Computed values

[LDA] Na2Pt (Fm-3m): atomic volume = 24 Å3/atom